Within DFT-r2SCAN, monoclinic VNb2Te4 [#12] is found to have a shear modulus of 42 GPa and an E of 103 GPa.
CaMgGeO4 [Pnma] was studied in DFT-r2SCAN, where its shear modulus equals 55 GPa and its E equals 139 GPa.
orthorhombic ordered Mg0.2Zn0.8S [#31] was studied in DFT-r2SCAN, where its shear modulus equals 33 GPa and its E equals 86 GPa.
Within DFT-r2SCAN, cubic barium lithium fluoride [#221] is found to have a shear modulus of 49 GPa and an E of 122 GPa. When it is measured, the shear modulus is 45.78 GPa (cubic, 293 K, Hill average of single-crystal elastic constants, ultrasonic pulse).
SrZr2Ga2O [Pmmn] was studied in DFT-r2SCAN, where its shear modulus equals 70 GPa and its E equals 172 GPa.
dolomite-type SrSnB2O6 was studied in DFT-r2SCAN, where its shear modulus equals 53 GPa and its E equals 138 GPa.
rhombohedral HfMgAs2 [#166] was studied in DFT-r2SCAN, where its shear modulus equals 50 GPa and its E equals 126 GPa.
Within r2SCAN+rVV10, Zn2ReAs3O13 [P-3] is found to have a shear modulus of 54 GPa and an E of 138 GPa.
Within DFT-r2SCAN, Hg2CuTi-type AlNiMn2 is found to have a shear modulus of 48 GPa and an E of 126 GPa.
rhombohedral Ni3Ti [#166] was studied in DFT-r2SCAN, where its shear modulus equals 102 GPa and its E equals 264 GPa.
Within DFT-r2SCAN, rhombohedral NiMo3Si4 [#146] is found to have a shear modulus of 108 GPa and an E of 276 GPa.
SnSi2O6 [P-1] was studied in r2SCAN+rVV10, where its shear modulus equals 34 GPa and its E equals 90 GPa.
Gd5IrTe4 [I4/m] was studied in r2SCAN+rVV10, where its shear modulus equals 34 GPa and its E equals 85 GPa.
cubic GaLa4Te3 [#221] was studied in r2SCAN+rVV10, where its shear modulus equals 31 GPa and its E equals 80 GPa.
cubic GaZn2Ni20B6 [#225] was studied in DFT-r2SCAN, where its shear modulus equals 91 GPa and its E equals 242 GPa.
trigonal AlZnAg [#164] was studied in DFT-r2SCAN, where its shear modulus equals 18 GPa and its E equals 50 GPa.
hexagonal Zr5Sb3O [#193] was studied in DFT-r2SCAN, where its shear modulus equals 55.8 GPa and its E equals 147 GPa.
Within DFT-r2SCAN, PtZn3 [Pm-3n] is found to have a shear modulus of 53 GPa and an E of 142 GPa.
tetragonal LaI2Cl [#87] was studied in r2SCAN+rVV10, where its shear modulus equals 13 GPa and its E equals 33 GPa.
trigonal Al9Cu3Pd4 [#164] was studied in DFT-r2SCAN, where its shear modulus equals 51 GPa and its E equals 136 GPa.
Cs2Ga2O(BO3)2 [P321] was studied in DFT-r2SCAN, where its shear modulus equals 22 GPa and its E equals 58 GPa.
LaRhGeO5 [Pbam] was studied in DFT-r2SCAN, where its shear modulus equals 65.1 GPa and its E equals 174 GPa.
Within DFT-r2SCAN, monoclinic Al2Ag2TeS3 [#5] is found to have a shear modulus of 19 GPa and an E of 51 GPa.
Within DFT-r2SCAN, Ag4TiGe3Te8 [R-3m] is found to have a shear modulus of 25 GPa and an E of 65 GPa.